DFT results

Al(N(CH3)2)2(MeCp) adsorbed on Al/Sc-terminated Al3Sc(111)
functional: rev-vdW-DF2
longest Al-N bond length within the adsorbate: 1.96 Å
C-N bond length within the adsorbate: 1.48 Å